Simulation summary

When a doubly H-occupied O vacancy in amorphous indium gallium zinc oxide (In:Ga:Zn = 10:1:1) is calculated with HSE06 (relaxed in HSE06) (remark: a learned potential made the glass; not checked against measurements; in r2SCAN it would probably ionise first at some sites), the standard deviation over sites of the lowest single-hop barrier (charge 0, H moves among the metals) is 0.30 eV.

We ran DD-PBE0 on interstitial H in amorphous Ga2O3 (remark: a learned potential made the glass; not checked against measurements) and found that its standard deviation over sites of the lowest single-hop barrier (charge +1, the proton moves to another O) is 0.20 eV and its standard deviation over sites of the lowest single-hop barrier (charge -1, from H on metal to a hydroxyl) is 0.43 eV.

We ran HSE06 (relaxed in HSE06) on a-In-Ga-Zn-O (In:Ga:Zn = 1:3:6) containing an H_i defect (remark: a learned potential made the glass; not checked against measurements; in r2SCAN it would probably ionise first at some sites) and found that its standard deviation over sites of the lowest single-hop barrier (charge -1, H moves among the metals) is 0.39 eV.

When an O vacancy in amorphous In-Ga-Zn oxide (In:Ga:Zn = 2:1:2) is calculated with HISS (remark: a learned potential made the glass; not checked against measurements), the standard deviation over sites of the lowest single-hop barrier (charge +2, the vacancy moves) is 0.34 eV.

We ran HSE06 (relaxed in HSE06) on V_O in a-Ga-Zn-O (Ga:Zn = 1:5) (remark: a learned potential made the glass; not checked against measurements; in r2SCAN it would probably ionise first at most sites; a larger cell would probably lower r2SCAN's barrier at most sites) and found that its standard deviation over sites of the lowest single-hop barrier (charge 0, the vacancy moves) is 0.59 eV.

When H interstitial in low-density amorphous InGaZnO$_{4}$ (5.53 g/cm³) is calculated with HISS (remark: a learned potential made the glass; not checked against measurements), the standard deviation over sites of the lowest single-hop barrier (charge +1, the proton moves to another O) is 0.31 eV.

We ran DD-PBE0 on an O vacancy in amorphous In-Zn oxide (In:Zn = 2:1) (remark: a learned potential made the glass; not checked against measurements) and found that its standard deviation over sites of the lowest single-hop barrier (charge +2, the vacancy moves) is 0.26 eV.

We ran DD-PBE0 on single hydrogen atom at an oxygen vacancy site in amorphous In-Ga-Zn oxide, cation ratio In:Ga:Zn = 4:1:1 (remark: a learned potential made the glass; not checked against measurements; in r2SCAN it would probably ionise first at some sites) and found that its standard deviation over sites of the lowest single-hop barrier (charge +1, from H on metal to a hydroxyl) is 0.27 eV and its standard deviation over sites of the lowest single-hop barrier (charge +1, H moves among the metals) is 0.72 eV.

We ran HISS on interstitial H in amorphous Ga-Zn oxide (Ga:Zn = 2:1) (remark: a learned potential made the glass; not checked against measurements; in r2SCAN it would probably ionise first at some sites) and found that its standard deviation over sites of the lowest single-hop barrier (charge -1, H moves among the metals) is 0.31 eV.

We ran hybrid DFT (HSE06) on an O vacancy holding one H in amorphous In-Ga-Zn oxide (In:Ga:Zn = 5:1:6) (remark: a learned potential made the glass; not checked against measurements; in r2SCAN it would probably ionise first at some sites) and found that its standard deviation over sites of the lowest single-hop barrier (charge +1, from H on metal to a hydroxyl) is 0.32 eV and its standard deviation over sites of the lowest single-hop barrier (charge +1, H moves among the metals) is 0.43 eV.

When H interstitial in amorphous In-Ga-O (In:Ga = 1:2) is calculated with HISS (remark: a learned potential made the glass; not checked against measurements; in r2SCAN it would probably ionise first at some sites; a larger cell would probably lower r2SCAN's barrier at most sites), the standard deviation over sites of the lowest single-hop barrier (charge -1, from H on metal to a hydroxyl) is 0.55 eV.

We ran hybrid DFT (HSE06) on a-In-Ga-Zn-O (In:Ga:Zn = 2:1:1) containing an H_i defect (remark: a learned potential made the glass; not checked against measurements) and found that its standard deviation over sites of the lowest single-hop barrier (charge +1, the proton moves to another O) is 0.28 eV.

When single hydrogen atom at an oxygen vacancy site in amorphous In-Ga-Zn oxide, cation ratio In:Ga:Zn = 3:1:1 is calculated with HSE06 (relaxed in HSE06) (remark: a learned potential made the glass; not checked against measurements; in r2SCAN it would probably ionise first at some sites), the standard deviation over sites of the lowest single-hop barrier (charge +1, from H on metal to a hydroxyl) is 0.37 eV and the standard deviation over sites of the lowest single-hop barrier (charge +1, H moves among the metals) is 0.64 eV.

When two H sitting in one O vacancy of amorphous In-Zn oxide having In:Zn = 5:1 is calculated with HISS (remark: a learned potential made the glass; not checked against measurements; a larger cell would probably lower r2SCAN's barrier at some sites), the standard deviation over sites of the lowest single-hop barrier (charge 0, from two H on metals to one H on metal and a hydroxyl) is 0.24 eV.

When one H sitting in an O vacancy of amorphous Ga-Zn oxide having Ga:Zn = 1:2 is calculated with HSE06 (relaxed in HSE06) (remark: a learned potential made the glass; not checked against measurements), the standard deviation over sites of the lowest single-hop barrier (charge +1, from H on metal to a hydroxyl) is 0.23 eV and the standard deviation over sites of the lowest single-hop barrier (charge +1, H moves among the metals) is 0.72 eV.

When H interstitial in amorphous In-Ga-O (In:Ga = 2:1) is calculated with DD-PBE0 (remark: a learned potential made the glass; not checked against measurements; in r2SCAN it would probably ionise first at some sites), the standard deviation over sites of the lowest single-hop barrier (charge -1, H moves among the metals) is 0.31 eV.

We ran HISS on a doubly H-occupied O vacancy in amorphous indium gallium zinc oxide (In:Ga:Zn = 4:2:3) (remark: a learned potential made the glass; not checked against measurements; in r2SCAN it would probably ionise first at some sites; a larger cell would probably lower r2SCAN's barrier at most sites) and found that its standard deviation over sites of the lowest single-hop barrier (charge 0, from two H on metals to H2) is 0.36 eV.

We ran HSE06 (relaxed in HSE06) on a-In-Ga-Zn-O (In:Ga:Zn = 1:1:2) containing an H_i defect (remark: a learned potential made the glass; not checked against measurements; in r2SCAN it would probably ionise first at some sites) and found that its standard deviation over sites of the lowest single-hop barrier (charge -1, H moves among the metals) is 0.32 eV.

We ran DFT (r2SCAN) on single hydrogen atom at an oxygen vacancy site in amorphous In-Ga-Zn oxide, cation ratio In:Ga:Zn = 1:2:1 (remark: a learned potential made the glass; not checked against measurements; in r2SCAN it would probably ionise first at some sites) and found that its standard deviation over sites of the lowest single-hop barrier (charge +1, from H on metal to a hydroxyl) is 0.26 eV and its standard deviation over sites of the lowest single-hop barrier (charge +1, H moves among the metals) is 0.45 eV.

When interstitial H in amorphous In-Zn oxide (In:Zn = 1:3) is calculated with DFT (r2SCAN) (remark: a learned potential made the glass; not checked against measurements), the standard deviation over sites of the lowest single-hop barrier (charge +1, the proton moves to another O) is 0.23 eV.

When one H sitting in an O vacancy of amorphous Ga-Zn oxide having Ga:Zn = 5:1 is calculated with hybrid DFT (HSE06) (remark: a learned potential made the glass; not checked against measurements), the standard deviation over sites of the lowest single-hop barrier (charge +1, from H on metal to a hydroxyl) is 0.26 eV and the standard deviation over sites of the lowest single-hop barrier (charge +1, H moves among the metals) is 0.54 eV.

We ran DD-PBE0 on V_O in a-In-Zn-O (In:Zn = 1:2) (remark: a learned potential made the glass; not checked against measurements) and found that its standard deviation over sites of the lowest single-hop barrier (charge +2, the vacancy moves) is 0.26 eV.

When vacant O site in amorphous In–Ga–Zn oxide (In:Ga:Zn = 1:4:1) is calculated with DFT (r2SCAN) (remark: a learned potential made the glass; not checked against measurements), the standard deviation over sites of the lowest single-hop barrier (charge +2, the vacancy moves) is 0.29 eV.

We ran HISS on a doubly H-occupied O vacancy in amorphous indium gallium zinc oxide (In:Ga:Zn = 1:1:4) (remark: a learned potential made the glass; not checked against measurements; a larger cell would probably lower r2SCAN's barrier at some sites) and found that its standard deviation over sites of the lowest single-hop barrier (charge 0, from two H on metals to H2) is 0.30 eV.

We ran DD-PBE0 on interstitial H in amorphous In-Ga-Zn oxide (In:Ga:Zn = 2:1:3) (remark: a learned potential made the glass; not checked against measurements; only 10 of 28 sites gave a value; in r2SCAN it would probably ionise first at some sites; a larger cell would probably lower r2SCAN's barrier at most sites) and found that its standard deviation over sites of the lowest single-hop barrier (charge -1, from H on metal to a hydroxyl) is 0.32 eV.

When a doubly H-occupied O vacancy in amorphous indium gallium zinc oxide (In:Ga:Zn = 3:2:1) is calculated with HSE06 (relaxed in HSE06) (remark: a learned potential made the glass; not checked against measurements; in r2SCAN it would probably ionise first at some sites; a larger cell would probably lower r2SCAN's barrier at some sites), the standard deviation over sites of the lowest single-hop barrier (charge 0, from two H on metals to H2) is 0.21 eV.